| compound | case | method | remark | result |
|---|---|---|---|---|
| reaction [Co(NH$_2$OH)(H$_2$O)$_5$]²⁺ + NH$_2$OH ⇌ [Co(NH$_2$OH)$_2$(H$_2$O)$_4$]²⁺ + H$_2$O in aqueous solution | ligand, in any protonation state: hydroxylamine | PBE0-D3(BJ)/SMD//B3LYP-D4 with 12 explicit outer waters | the same calculation in ωB97M-V/SMD missed its lab check; the method's mean absolute error on like measurements is 2.2 log units | log10 of the complex formation constant at 25 °C 3.4 |
| amorphous Al$_2$O$_3$ with 7.2 OH/nm² | reaction Mo(CO)6 → Mo(CO)5* + CO at a full inhibitor layer of methanesulfonic acid (bound by MeSO3H + OH* → CH3SO3* + H2O; 3.6 per nm²), less one molecule per cell,, A = 1.11 nm² per cell | rev-vdW-DF2//r²SCAN+rVV10 | not checked against measurements; one patch of a glass that a learned potential made; the slab has a lower form | reaction energy to the adsorbed products, relative to the separated reactants 1.44 eV; ΔE$_{rxn}$ (separated reactants → separated products) 1.48 eV |